Computed values

MACE-MPA-0+D3(BJ) (machine-learned potential) predicts that tetradymite-type Sb2SeTe2 (+3% biaxial strain in the (0001) plane) has a lowest optical phonon at the zone centre (negative if imaginary) of 54.24 cm⁻¹. MACE-MPA-0 (machine-learned potential) predicts that CsAu3Se2 in P-3m1 has a bulk modulus of 7 GPa.